Calculated properties

formula	space group	method	arithmetic mean of the Voigt and Reuss shear moduli [GPa]	polycrystalline Young's modulus (Hill) [GPa]	stiffness matrix element C11 [GPa]	stiffness matrix element C12 [GPa]	stiffness matrix element C13 [GPa]	stiffness matrix element C33 [GPa]
ZrInTe	I4/mmm	MACE-MPA-0 (machine-learned potential)	37.91	98.18	107.1	75.01	52.63	144.7